{"formula": "diamond cubic elemental silicon", "sg": "Fd-3m", "case": "complex of a hydrogen interstitial defect and a hydrogen interstitial defect, charge 0, nearly D2d symmetry, local vibrational mode: the highest of 4, mainly a stretch of H-H", "xc": "RPBE at r²SCAN's lattice", "harmonic wavenumber (64-site cell, one k-point) [cm-1]": 3679}
{"formula": "amorphous SiO2 with 4.1 OH per nm²", "case": "band of the twist of CH2 bonded to C and Si (mixed with the rock of CH3 bonded to C; the lower in wavenumber of 2 such; one mode per cell) at the reacting site after the step O-H* + Si(nPr)Cl3 → O-Si(nPr)Cl2* + HCl, 1.5 nm² cell", "xc": "DFT-PBEsol", "remark": "such values missed their lab check in r2SCAN+rVV10; one small patch, and a learned potential made the glass; the product may have lower forms", "harmonic wavenumber [cm-1]": 974}